{"compound": "(0001) face of bare cobalt", "system": "ordered monolayer of the phosphonic acid C11H25O4P (R-PO(OH)2 → RPO3H* + ½ H2, R = 11-hydroxyundecyl), 3.17 molecules/nm², 1 per cell", "method": "optB88-vdW on rev-vdW-DF2 geometries", "remark": "not checked against measurements; uncertain by about 0.2 μB", "spin moment change Δm_s of the FM slab on coating [μB per molecule]": 0.1}